Computed values

Lu4Te5S in Pm, #6 was studied in r2SCAN+D3(BJ) (remark: doubtful: it includes the strain energy of another functional's geometry), where its enthalpy of mixing ΔH_mix from the P21/m end members Lu2Te3 and Lu2S3 equals 8.674 meV atom⁻¹.